Calculated properties

gaseous MoCpCl(CO)⁺, doublet, cation of: carbonylchloro(cyclopentadienyl)molybdenum / ωB97X-D3(BJ) (remark: a ground state's spin is unsure) / zero point energy (ZPE): 2.597 eV
gaseous AlHI⁻, singlet, anion of: hydridoiodoaluminium / ωB97X-D3(BJ) / zero point energy (ZPE): 0.145 eV
gaseous Ir(PF3)4, name: tetrakis(trifluorophosphine)iridium / ωB97X-D3(BJ) / zero point energy (ZPE): 1.184 eV
gaseous V(O)H2⁺, triplet, rearranged, cation of: dihydridooxovanadium / ωB97X-D3(BJ) / zero point energy (ZPE): 0.448 eV
gaseous In(O2CH)2, name: bis(formato)indium / ωB97X-D3(BJ) / zero point energy (ZPE): 1.284 eV
gaseous SiBrI2, name: bromodiiodosilyl radical / ωB97X-D3(BJ) / zero point energy (ZPE): 0.093 eV
gaseous MnMe(CO)3⁻, doublet, anion of: tricarbonyl(methyl)manganese / ωB97X-D3(BJ) / zero point energy (ZPE): 1.592 eV
gaseous InH3(NCMe)⁺, doublet, in loosely held pieces, cation of: (acetonitrile)trihydridoindium / ωB97X-D3(BJ) / zero point energy (ZPE): 1.669 eV
gaseous SnMe(NH2)3⁺, doublet, cation of: triamido(methyl)tin / ωB97X-D3(BJ) / zero point energy (ZPE): 3.037 eV
gaseous GeCl2(C2H4)⁺, doublet, cation of: dichloro(ethylene)germanium / ωB97X-D3(BJ) / zero point energy (ZPE): 1.538 eV
gaseous Al(EtCp)⁺, doublet, cation of: (ethylcyclopentadienyl)aluminium / ωB97X-D3(BJ) / zero point energy (ZPE): 3.872 eV
gaseous RuBr2(CO)⁺, quartet, cation of: dibromo(carbonyl)ruthenium / ωB97X-D3(BJ) (remark: a ground state's spin is unsure) / zero point energy (ZPE): 0.273 eV / lowest harmonic vibrational wavenumber: 47 cm^-1 / harmonic wavenumber of the highest-frequency mode: 2301 cm^-1
gaseous GeH3Ph, name: phenylgermane / ωB97X-D3(BJ) / zero point energy (ZPE): 3.131 eV
gaseous VMe3⁻, quartet, anion of: trimethylvanadium / ωB97X-D3(BJ) / zero point energy (ZPE): 2.719 eV
gaseous Rh(NH2)⁻, doublet, anion of: amidorhodium / ωB97X-D3(BJ) / zero point energy (ZPE): 0.639 eV
gaseous SnMe2Br2⁺, doublet, cation of: dibromodimethyltin / ωB97X-D3(BJ) / zero point energy (ZPE): 2.035 eV